First-principles data

* Sc3SeTeS (space group C2/c): HSE06 computed energy gap 0.00 eV